Simulation summary

La3Ir2Si2 in Cmcm
functional: r²SCAN
La 5d PDOS at E$_{F}$ (states/eV/La atom): 0.66
La 4f PDOS at E$_{F}$ (states/eV/La atom): 0.084
Ir 5d PDOS at E$_{F}$ (states/eV/Ir atom): 0.41
Si 3p PDOS at E$_{F}$ (states/eV/Si atom): 0.34

Ca$_{2}$CrF$_{6}$ in #136
functional: r2SCAN+U
calcium electric field gradient (V$_{zz}$): 3.09 ×10²¹ V/m²
EFG asymmetry (Ca): 0.51
size of the Ca NMR quadrupolar coupling C$_{Q}$: 3.05 MHz
highest-frequency Ca NQR line: 0.636 MHz
chromium electric field gradient (V$_{zz}$): 10.7 ×10²¹ V/m²
EFG asymmetry (Cr): 0.21

Ba$_{3}$Sn$_{2}$Ge$_{4}$ in #12
functional: r²SCAN
average Bader volume of Ba: 29.1 Å3
average Bader volume of Sn: 34.7 Å3
average Bader volume of Ge: 29.7 Å3

MnAu$_{4}$Sn in #123
functional: r²SCAN
atomic volume: 18.4 A^3/atom

TaNiPt2 in Pmmn
functional: r²SCAN
K$_{0}$: 271 GPa

normal spinel lithium zinc chloride
functional: r²SCAN
K$_{0}$: 36 GPa

Mg$_{2}$Rh$_{5}$AlSi$_{2}$ in #127
functional: r²SCAN
width of the hyperbolic region: 0.00 eV
mean imaginary part of the interband dielectric function from 800 to 2500 nm: 37

Ba$_{2}$MnO$_{4}$ in #139
functional: r2SCAN+U shifted to the HSE06 gap
refractive index at 589 nm (E ⊥ c): 2.84
refractive index along the c axis at 589 nm: 2.43

CaYPt$_{2}$In$_{4}$ in #38
functional: r²SCAN
N(E$_{F}$) with SOC: 0.42 per eV per atom

Sc6Ag5Au in Cmmm
functional: r²SCAN
electron occupation of the 3d subshell per scandium atom: 1.8
occupied Sc 3d band center relative to the Fermi level: -1.87 eV
electron occupation of the 4d subshell per silver atom: 9.7
occupied Ag 4d band center relative to the Fermi level: -5.36 eV
electron occupation of the 5d subshell per gold atom: 9.6
occupied Au 5d band center relative to the Fermi level: -5.23 eV

BaAgAu$_{2}$ in #166
functional: r²SCAN
elastic tensor component C$_{11}$: 99.6 GPa
elastic tensor component C$_{12}$: 51.9 GPa
elastic tensor component C$_{13}$: 33.1 GPa
elastic tensor component C$_{33}$: 73.7 GPa
elastic tensor component C$_{44}$: 20.5 GPa
elastic tensor component C$_{14}$: 9.3 GPa

Ba$_{6}$PdAg in #148
functional: r²SCAN
distance between the nearest barium and palladium atoms: 3.18 Å
distance between the nearest barium and silver atoms: 3.37 Å

Cu$_{2}$Al$_{2}$Te$_{3}$Se in #5
functional: r2SCAN+rVV10 shifted to the HSE06 gap
calculated onset–gap separation (E$_{onset}$ − E$_{gap}$): 0.15 eV
photon energy at which the direct absorption coefficient reaches 10 μm⁻¹: 3.03 eV
direct optical absorption coefficient α at λ = 589 nm: 0.34 per μm
ideal solar cell efficiency η (thickness L = 0.5 μm, direct absorption): 17.0 %

Sr3Au9Ga2 in Immm
functional: r²SCAN
average Bader volume of Sr: 18.3 Å3
average Bader volume of Au: 24.6 Å3
average Bader volume of Ga: 16.1 Å3

La$_{2}$Rh$_{3}$Sn$_{5}$ in #36
functional: r²SCAN
electron occupation of the 5d subshell per lanthanum atom: 2.3
occupied La 5d band center relative to the Fermi level: -2.61 eV
electron occupation of the 4f subshell per lanthanum atom: 0.2
occupied La 4f band center relative to the Fermi level: -1.69 eV
electron occupation of the 4d subshell per rhodium atom: 8.4
occupied Rh 4d band center relative to the Fermi level: -2.35 eV

TiPd$_{2}$Ag in #123
functional: r²SCAN
elastic tensor component C$_{11}$: 189 GPa
elastic tensor component C$_{12}$: 175 GPa
elastic tensor component C$_{13}$: 121 GPa
elastic tensor component C$_{33}$: 218 GPa
elastic tensor component C$_{44}$: 60.4 GPa
elastic tensor component C$_{66}$: 96.9 GPa